{"formula": "amorphous InGaZnO4 with a low mass density of 5.53 g cm⁻³", "case": "In atom (bonded to 5 O; 3.87 Å from the defect) at an O vacancy holding one H (charge +1; as H on metal; the missing O was bonded to 2 In and 1 Ga; nearest metals In at 2.0 Å, In at 2.2 Å, Ga at 2.9 Å, Ga at 3.1 Å and Zn at 3.2 Å)", "xc": "r²SCAN", "remark": "such values missed their lab check, which had only other elements; a learned potential made the glass", "quadrupole coupling C_Q of ¹¹⁵In [MHz]": -230, "field-gradient asymmetry η": 0.69}